Calculated properties

At the HSE level, a neutral Bi-on-S antisite in KBiS2 in P-3m1 (36-atom cell, from the pure elements) (remark: doubtful: it includes the strain energy of another functional's geometry) shows a defect formation enthalpy ΔH_f of 3.0 eV. According to SevenNet-0 (machine-learned potential), the neutral V_Ga defect (4-fold site) in Cs₂Ga₃ in Fmmm (30-atom cell, Cs-rich growth conditions) has a defect formation enthalpy ΔH_f of 0.4 eV.